When the WIrO4 (010) surface (space group No. 65) (6.7 Å slab) is calculated with DFT (PBEsol), the specific surface energy is 1.21 J/m².